First-principles data

r2SCAN+rVV10 run on one Mo atom on free-standing monolayer 1T-HfSe2 with one Se vacancy in the upper face, where it lands from below finished: QB(Mo) = 0.10 e, Mo magnetic moment (Hirshfeld) = 0.89 μB, spin moment of the whole cell (N↑ − N↓) = 2 μB, shortest Mo-Se distance = 2.45 Å, shortest Mo-Hf distance = 2.81 Å
ωB97M-V/SMD//B3LYP-D4 run on water-induced Si–Si bond scission in the Si(SiH3)2(OH)-SiH3 cluster model of silicon in aqueous solution, neat H₂O, associative path, 4 added explicit H₂O (remark: this method missed its lab check; in ωB97M-V/SMD it lies below a neighboring minimum, so is no barrier from that side) finished: G(TS2) − G(separated reactants) for H transfer at 25 °C = 98.1 kJ/mol, free energy of TS4 (2 hydrogen transfers) relative to the isolated reactants at 25 °C = 91.9 kJ/mol
r2SCAN+rVV10 run on α-cristobalite SiO2(101) slab bearing 4.9 single silanols (≡Si-OH) per square nanometer of surface, band of the O-H stretch of weakly hydrogen-bonded OH bonded to Si (4 modes per cell) at the reacting site before the step O-H* + MoOCl4 → O-MoOCl3* + HCl, in-plane cell area of 1.6 nm² (remark: not checked against measurements) finished: IR intensity per cell with the field normal to the surface = 70 km/mol
DD-PBE0 on HSE06 geometries run on Si-I, hydrogen at an interstitial site adjacent to iron at an interstitial site, charge +1, spin 1, about Cs symmetry, nucleus: Si with 4 Si at 2.35 to 2.38 Å and 1 Fe at 2.83 Å, 2.83 Å from the atom with the most spin, mean of 2 alike (remark: the isotropic part lacks core polarization) finished: Si-29 contact hyperfine constant = -8.13 MHz, anisotropic ²⁹Si hyperfine constant b (A∥ = a + 2b) = -0.87 MHz
GGA-PBEsol run on wurtzite-structure AlN containing 12.5 at.% magnesium and 12.5 at.% hafnium relative to total cations, zero external stress, single Al36Mg6Hf6N48 SQS cell, lowest-lying free (unconstrained) switching path found, 48-f.u. cell (remark: not checked against measurements) finished: polarisation switching barrier = 63.1 meV per formula unit
RPBE + Boltzmann transport run on AlB2-type NbB2 (No. 191) (remark: the same calculation in r2SCAN missed its lab check) finished: EMFP at 295 K, ∥ a (ρλ product / phonon-limited resistivity) = 6.25 nm, electron mean free path λ along c at 295 K, from the ρλ product and the phonon-limited resistivity = 6.11 nm, λe along a (current-weighted, T = 295 K) = 6.80 nm, electron mean free path along [001], weighted by contribution to the current, at 295 K = 6.70 nm
B2GP-PLYP-D3(BJ)//ωB97X-D3(BJ) run on gas-phase dissociative ionization e⁻ + 1,2,4,5-C6H2F4 → C6H2F3⁺ (SMILES Fc1[c]cc(F)c(F)c1) + F + 2 e⁻, parent molecule: 1,2,4,5-tetrafluorobenzene (remark: this method's mean absolute error is over its lab check's limit) finished: thermodynamic threshold (T = 0 K) = 14.55 eV
LAK on r2SCAN geometries run on a-InGaZnO4 (cooling rate 3 K/ps), Ga atom (neighbours O at 1.83, 1.85 and 1.90 Å; nearest metal Ga at 3.12 Å; 1.83 Å from the defect) with the most spin in its sphere at an O vacancy (charge +1; the missing O was bonded to 1 Ga and 3 Zn; nearest metals Ga at 1.8 Å, Zn at 2.1 Å, Zn at 2.9 Å, Zn at 3.1 Å and Ga at 3.3 Å) (remark: a learned potential made the glass; it may ionize in a larger cell; this form is never the stable one in HSE06) finished: s contribution to the local spin moment in the PAW sphere = 0.119 electrons, spin-up minus spin-down p occupancy of the atom's PAW sphere = 0.113 electrons, d-orbital spin population in the atom's PAW sphere = -0.001 electrons
binary-encounter-Bethe (BEB) theory on Hartree-Fock orbitals with an ωB97M-V threshold run on gaseous ReI3, name: rhenium triiodide (remark: not checked against measurements; Hartree-Fock's electronic state may differ from DFT's) finished: peak total electron-impact ionisation cross-section = 19.6 Å², energy of the electron-impact ionisation cross-section maximum = 56 eV
r²SCAN run on P42/nmc tetragonal HfO2, Y on 12.5% of cation sites, compensating O vacancies on 3.12% of O sites, relaxed lattice parameters and positions (zero stress), one Hf28Y4O62 SQS, no configurational averaging (remark: the tetragonal cell is distorted, and is tetragonal only on average) finished: smallest pseudocubic lattice constant = 5.116 Å, intermediate-length cell edge in the pseudocubic setting = 5.118 Å, long-axis lattice parameter of the pseudocubic cell = 5.141 Å
transition-state theory on rev-vdW-DF2//r2SCAN+rVV10 run on amorphous Si3N4 with 4.3 NH2 and 4.3 NH per nm², reaction N-[C3H7Cl2Si]* + Hf(NMe2)4 → N-Hf(NMe2)3* + [C3H7Cl2Si]NMe2 (Hf(NMe2)4 = tetrakis(dimethylamido)hafnium) at a full inhibitor layer of trichloro(propyl)silane (bound by Si(nPr)Cl3 + H* → SiC3H7Cl2* + HCl; 2.6 per nm²), less one molecule per cell,, 1.16 nm² cell, gas at 10 Pa (remark: not checked against measurements; a higher saddle may lie on the way; from a constrained structure, not a true saddle; its edge-sharing tetrahedra may be unusually reactive; one patch of a glass that a learned potential made; the separated products may be too high; the slab has a lower form; with estimated vibrations) finished: log10(r_net / s⁻¹) per site at 150 °C, competing reactions neglected = -36.6, log10(r_net / s⁻¹) per site at 250 °C, competing reactions neglected = -30.9, log10(r_net / s⁻¹) per site at 350 °C, competing reactions neglected = -27.0
r2SCAN-D4//ωB97X-D3(BJ) run on the gas-phase dissociation TiCl4(PH3) → TiCl3(PH3) + Cl (remark: not checked against measurements) finished: bond dissociation energy at 0 K = 3.65 eV
HSE06 ΔSCF on r2SCAN geometries run on BN (F-43m), C on N's site next to interstitial H, charge 0, atom: N with 4 B at 1.55 to 1.58 Å, 1.9 Å from the defect (remark: such values missed their lab check) finished: change in nitrogen 1s binding energy from its perfect-crystal value = 0.08 eV
RPBE on r2SCAN+rVV10 geometries run on single Au atom on unsupported 1H-phase WS2 monolayer with one substitutional O at an upper-face S site (remark: the same calculation in r2SCAN+rVV10 missed its lab check) finished: maximum binding energy over all sites, relative to the free atom (positive = bound) = 0.25 eV, transition-state energy for penetration relative to the free atom = 7.42 eV, energy at the global minimum site vs. adatom on the pristine sheet = 0.01 eV, energy change from an adatom on the pristine sheet to the transition state for crossing the sheet = 7.68 eV
harmonic transition-state theory on RPBE//rev-vdW-DF2 run on the reaction CH3* → CH2* + H* on Si-terminated C54-TiSi2(111) finished: log₁₀ of the forward rate constant kf (s⁻¹) at 200 °C = 3.7, log₁₀ of the forward rate constant kf (s⁻¹) at 300 °C = 5.2, log₁₀ of the forward rate constant kf (s⁻¹) at 400 °C = 6.3, log10 kb (s⁻¹ per site, unit coverages) at 300 °C = 9.8
optB88-vdW//r2SCAN+rVV10 run on bare Mo(110), reaction [C5H13O2Si]* + Mo(NtBu)2(NMe2)2 → NMe2* + [C5H13O2Si]Mo(NtBu)2(NMe2)* (Mo(NtBu)2(NMe2)2 = bis(tert-butylimido)bis(dimethylamido)molybdenum) at a full inhibitor layer of trimethoxy(propyl)silane (bound by Si(nPr)(OMe)3 → SiC5H13O2* + CH2O* + ½ H2; 2.0 per nm²), 1.54 nm² cell (remark: not checked against measurements; from a constrained structure, not a true saddle) finished: transition-state energy referenced to the reactants at infinite separation = 1.91 eV, activation energy from the adsorbed state = 3.06 eV